A15 Mo3Sn (Pm-3n), W substituting for Sn, 1 in 8 by LDA (VWN) -> D(E) averaged from about 0.4 eV below to about 0.4 eV above EF 0.677 states/eV per atom
Pd2Ni3GeSi3 (Amm2) by HISS -> D(E) averaged from about 0.4 eV below to about 0.4 eV above EF 0.238 states/eV per atom
Ni3CuAl4 (Im-3m), neutral missing Al atom (VAl), 32-site supercell by r²SCAN -> D(E) averaged from about 0.4 eV below to about 0.4 eV above EF 0.374 states/eV per atom
Au9AgIn2 (P4/mmm), neutral In interstitial (In_i), 24-site supercell by DFT-LDA -> D(E) averaged from about 0.4 eV below to about 0.4 eV above EF 0.314 states/eV per atom
RhCoAl2 (Fm-3m), neutral missing Rh atom (VRh), 32-site supercell by MS-B86bl -> D(E) averaged from about 0.4 eV below to about 0.4 eV above EF 0.305 states/eV per atom
Hf2Nb3C5 (C2/m), Mo substituting for Nb (site 1 of 2), 1 in 9 by r²SCAN -> D(E) averaged from about 0.4 eV below to about 0.4 eV above EF 0.270 states/eV per atom
La2InBi5 (Cmmm), Pb substituting for In (PbIn), 1 in every 4 substituted by GGA-PBEsol -> D(E) averaged from about 0.4 eV below to about 0.4 eV above EF 0.576 states/eV per atom
ZrMo3S7Te (P3m1), neutral missing Mo atom (VMo) (site 3 of 3), 36-site supercell by TASK -> D(E) averaged from about 0.4 eV below to about 0.4 eV above EF 0.230 states/eV per atom